{"formula": "beta-Si3N4", "sg": "P63/m", "case": "Cr on Si's site, in its lowest form at each charge", "xc": "DD-r²SCAN", "remark": "not checked against measurements", "transition level ε(−/0) measured from the VBM [eV]": 2.92, "d(ET − EV)/dp, 0/-1 level [meV/GPa]": 19, "pressure coefficient of EC − ε(0/-1) [meV/GPa]": -5}